Calculated properties

## bond scission in a free SnF$_3$(OH) molecule to form SnF$_3$ and OH
r2SCAN-D4//ωB97X-D3(BJ) results
remark: not checked against measurements
energy required to break the bond at T = 0 K: 3.46 eV

## cubic AsGa, $\mathrm{v_{As}}$-$\mathrm{C_{As}}$ complex, charge 0, atom: C with 4 Ga at 1.98 to 2.07 Å, part of the defect
HSE06 ΔSCF on r2SCAN geometries results
remark: such values missed their lab check; one k-point can split like atoms by about 0.3 eV
ΔE$_B$(C 1s) relative to C_As (q = -1): 0.37 eV

## InGaZnO$_4$ in a low-density amorphous state at 5.53 g/cm³, O atom (bonded to 1 In, 2 Ga and 1 Zn at 1.86 to 2.29 Å), defect-free, quenched sample 4
r2SCAN with semicore states results
remark: such values missed their lab check; a learned potential made the glass
nuclear quadrupole coupling constant C_Q of ¹⁷O: -1.70 MHz

## beta-N$_4$Si$_3$, $\mathrm{O_{N}}$ defect, on the N site with 3 Si neighbours at a mean 1.73 Å, net spin 1 μB at charge 0 and 0 μB at charge -1
DD-r2SCAN results
remark: one charge is never the lowest (negative U)
(0/-1) level relative to the valence band maximum: 4.49 eV
(0/-1) level's depth below the conduction band minimum: 2.47 eV